DFT results

We ran ωB97X-D3(BJ) on the reaction of SiCl(CH$_{3}$)$_{3}$ with HCOOH to form SiCl(CH$_{3}$)$_{2}$(OCHO) and CH$_{4}$ in the gas phase and found that its reacting Si-C bond length in reactant 1 is 1.86 Å, its Si-C Mayer BO (reacting bond, reactant 1) is 1.15, its Si partial charge in the first reactant (Hirshfeld scheme) is 0.39 e, its length of the hydrogen–oxygen bond that reacts in the second reactant is 0.97 Å and its Mayer's bond order for the reacting hydrogen-oxygen bond in the second-listed reactant is 0.95.
When the reaction O-AlMe(OiPr)* + H2O → O-Al(OH)(OiPr)* + CH4 (co-reactant's ligand exchange; following O-H* + AlMe2(OiPr) → O-AlMe(OiPr)* + CH4; the grafted Al is bonded to one O and one OH of the surface) on hydroxylated α-Al$_{2}$O$_{3}$(0001) with 15.3 bridging OH/nm² (1.37 nm² cell) is calculated with transition-state theory on RPBE//r2SCAN+rVV10 (remark: r2SCAN+rVV10 missed its lab check on barriers), the log10 of the number of barrier crossings per second per free site from the gas at 1 Torr, 100 °C is -5.8, the log10 of the number of barrier crossings per second per free site from the gas at 1 Torr, 200 °C is -4.3, the log10 of the number of barrier crossings per second per free site from the gas at 1 Torr, 300 °C is -3.2, the log10 of the number of barrier crossings per second per free site from the gas at 1 Torr, 400 °C is -2.5 and the log10 of the surface reaction rate constant in s⁻¹, starting from the adsorbed state, at 100 °C is 2.9.
When the production of SH⁻ plus As(SH)$_{2}$ by dissociative attachment of a free electron to vapor-phase As(SH)$_{3}$ is calculated with B2GP-PLYP-D3(BJ)//ωB97X-D3(BJ) (remark: not checked against measurements), the E$_{th}$ (thermochemical, 0 K) is 0.24 eV.
We ran DFT (r2SCAN) on an O atom (neighbours Ga at 1.87 Å (which has 4 O), Zn at 1.90 Å (3 O), Zn at 2.01 Å (5 O), Zn at 2.20 Å (5 O); 3.04 Å from the defect) at an O vacancy (charge +1; the missing O was bonded to 4 Zn; nearest metals Zn at 1.8 Å, Zn at 1.9 Å, Zn at 2.0 Å, Zn at 2.4 Å and Zn at 3.1 Å) in amorphous Ga-Zn oxide (Ga:Zn = 1:5) (remark: not checked against measurements; a learned potential made the glass; this form is never the stable one in HSE06) and found that its ¹⁷O isotropic hyperfine coupling constant is -34.2 MHz, its smallest-magnitude principal value of the ¹⁷O hyperfine tensor is -23.9 MHz, its principal ¹⁷O hyperfine coupling constant of intermediate magnitude is -24.0 MHz and its largest-magnitude ¹⁷O A-tensor principal component is -54.7 MHz.
When the transition state for the gas-phase addition reaction OsO$_{4}$ + NH$_{3}$ → OsO$_{2}$(NH$_{2}$O)(OH) (singlet path) is calculated with ωB97X-D3(BJ), the r(H–N) for the bond being broken is 1.09 Å, the Mayer bond order (MBO) of the H–N bond being broken is 0.79, the distance between the H and O atoms of the bond being made is 1.46 Å, the MBO of the forming H–O bond is 0.23, the distance between the N and O atoms of the bond being made is 1.76 Å and the MBO of the forming N–O bond is 0.55.
When an ordered alloy with Mg on 1 of 8 Al sites in AlN in P6$_{3}$mc (wurtzite structure, neutral Al7MgN8 cell of symmetry P3m1, in tension along [0001], other stresses relaxed) is calculated with DFT (r2SCAN), the lateral strain ε$_{lat}$ normal to the plane containing the load axis and [2$\bar{1}$$\bar{1}$0] at 14.2% longitudinal tensile strain is -1.7 %, the lateral strain ε$_{lat}$ normal to the plane containing the load axis and [2$\bar{1}$$\bar{1}$0] at 14.7% longitudinal tensile strain is -1.7 %, the lateral strain ε$_{lat}$ normal to the plane containing the load axis and [2$\bar{1}$$\bar{1}$0] at 15% longitudinal tensile strain is -1.7 % and the lateral strain ε$_{lat}$ normal to the plane containing the load axis and [2$\bar{1}$$\bar{1}$0] at 15.3% longitudinal tensile strain is -1.7 %.
We ran optB88-vdW//rev-vdW-DF2 on CH3C(CH2)NC adsorbed on Ni/Si-terminated NiSi(111) (remark: the same calculation in rev-vdW-DF2 missed its lab check; the surface itself rearranges) and found that its formation energy relative to CH$_{4}$(g), NH$_{3}$(g) and H$_{2}$(g) is 3.99 eV.
When interstitial C near SiO$_{2}$ on the (0001) and (000-1) faces of 4H-SiC (4.5 Å into the amorphous SiO2 from interface 2, the C face, (000-1), of 4H-SiC against SiO2, bonded to 1 O + 1 Si at charge +2, bonded to 1 O + 2 Si at charge -2) is calculated with DFT (r2SCAN) (remark: one site in one model; shallow levels aren't counted; includes a wider rearrangement of the stack), the most stable defect charge state at the valence-band edge of 4H-SiC is 1 e and the lowest-formation-energy charge state at the 4H-SiC conduction band minimum is -1 e.